Computed values

GGA-PBE run on Sc3AlO (space group Pm-3m) finished: mass per unit volume = 3.50 g/cm³, atomisation energy per atom = 5.24 eV atom⁻¹, total DOS at the Fermi energy = 0.68 per eV per atom
r²SCAN run on tetragonal BiZr3 (space group I-4) finished: mass per unit volume = 8.29 g/cm³, energy relative to competing phases = -12 meV/atom, atomisation energy per atom = 5.16 eV atom⁻¹, total DOS at the Fermi energy = 0.59 per eV per atom
r²SCAN run on cubic OsRe2Ti (space group F-43m), NM calculation finished: mass per unit volume = 17.23 g/cm³, atomisation energy per atom = 7.12 eV atom⁻¹, total DOS at the Fermi energy = 0.89 per eV per atom
r²SCAN+rVV10 run on orthorhombic Pt3Pd4Na2S8 (space group Immm) finished: mass per unit volume = 7.01 g/cm³, energy relative to competing phases = 4 meV/atom, atomisation energy per atom = 4.34 eV atom⁻¹
r²SCAN run on cubic Cr4NbTi (space group F-43m) finished: mass per unit volume = 7.15 g/cm³, energy relative to competing phases = 92 meV/atom, atomisation energy per atom = 4.09 eV atom⁻¹, total DOS at the Fermi energy = 0.55 per eV per atom
GGA-PBE run on MoO2Cl2 (space group P4/mbm) finished: mass per unit volume = 2.48 g/cm³, atomisation energy per atom = 4.58 eV atom⁻¹; vs observed: MoO2Cl2 (phase not stated): density 3.31 g/cm³ (290 K)
r²SCAN+rVV10 run on orthorhombic Pd2I5Br (space group Fdd2) finished: mass per unit volume = 6.31 g/cm³, energy relative to competing phases = 15 meV/atom, atomisation energy per atom = 2.42 eV atom⁻¹
r²SCAN+rVV10 run on PON (space group P1) finished: mass per unit volume = 2.26 g/cm³, energy relative to competing phases = 76 meV/atom, atomisation energy per atom = 4.98 eV atom⁻¹
r²SCAN+rVV10 run on tetragonal Mn2LiAsTe (space group P4/nmm) finished: mass per unit volume = 4.79 g/cm³, energy relative to competing phases = 28 meV/atom, atomisation energy per atom = 3.46 eV atom⁻¹
r²SCAN run on δ3-MoN finished: mass per unit volume = 9.09 g/cm³, atomisation energy per atom = 5.72 eV atom⁻¹, total DOS at the Fermi energy = 0.34 per eV per atom; vs observed: MoN (hexagonal): density 9.18 g/cm³ (theoretical density)
r²SCAN+rVV10 run on monoclinic Ag3KS2 (space group C2/m) finished: mass per unit volume = 5.46 g/cm³, energy relative to competing phases = 16 meV/atom, atomisation energy per atom = 3.24 eV atom⁻¹
GGA-PBE run on orthorhombic MgSrH4 (space group Cmc21) finished: mass per unit volume = 2.56 g/cm³, energy relative to competing phases = -7 meV/atom, atomisation energy per atom = 2.42 eV atom⁻¹
r²SCAN run on orthorhombic W3BC (space group Cmcm) finished: mass per unit volume = 16.39 g/cm³, energy relative to competing phases = 83 meV/atom, atomisation energy per atom = 7.69 eV atom⁻¹, total DOS at the Fermi energy = 0.37 per eV per atom
r²SCAN+rVV10 run on orthorhombic Hg2SrF6 (space group Immm) finished: mass per unit volume = 7.59 g/cm³, energy relative to competing phases = 8 meV/atom, atomisation energy per atom = 3.49 eV atom⁻¹
r²SCAN+rVV10 run on tetragonal ScYSbF (space group I4/mmm) finished: mass per unit volume = 5.62 g/cm³, atomisation energy per atom = 5.15 eV atom⁻¹, total DOS at the Fermi energy = 0.276 per eV per atom
r²SCAN run on rhombohedral Be7Y2S (space group R32) finished: mass per unit volume = 3.27 g/cm³, energy relative to competing phases = 286 meV/atom, atomisation energy per atom = 4.10 eV atom⁻¹, total DOS at the Fermi energy = 0.38 per eV per atom
GGA-PBE run on SrCaO2 (space group R-3m), no spin finished: mass per unit volume = 4.20 g/cm³, atomisation energy per atom = 5.25 eV atom⁻¹
r²SCAN run on orthorhombic AlCuZr (space group Imma) finished: mass per unit volume = 6.20 g/cm³, energy relative to competing phases = 17 meV/atom, atomisation energy per atom = 4.85 eV atom⁻¹, total DOS at the Fermi energy = 0.51 per eV per atom
r²SCAN run on monoclinic Rb2B2S3O13 (space group C2) finished: mass per unit volume = 2.98 g/cm³, atomisation energy per atom = 4.85 eV atom⁻¹
GGA-PBE run on rhombohedral BeCs4As2 (space group R-3m) finished: mass per unit volume = 3.69 g/cm³, energy relative to competing phases = -112 meV/atom, atomisation energy per atom = 2.19 eV atom⁻¹
r²SCAN run on trigonal ThMnN2 (space group P3121) finished: mass per unit volume = 9.12 g/cm³, atomisation energy per atom = 5.95 eV atom⁻¹
r²SCAN run on RbNaZrF6 (space group Immm) finished: mass per unit volume = 3.45 g/cm³, energy relative to competing phases = 22 meV/atom, atomisation energy per atom = 5.06 eV atom⁻¹
r²SCAN run on Be2SiO4 (space group R-3) finished: mass per unit volume = 2.97 g/cm³, energy relative to competing phases = -15 meV/atom, atomisation energy per atom = 6.39 eV atom⁻¹; vs observed: density 3 g/cm³ (phenacite)
r²SCAN+rVV10 run on monoclinic TlKO (space group C2/m) finished: mass per unit volume = 6.33 g/cm³, energy relative to competing phases = -95 meV/atom, atomisation energy per atom = 3.17 eV atom⁻¹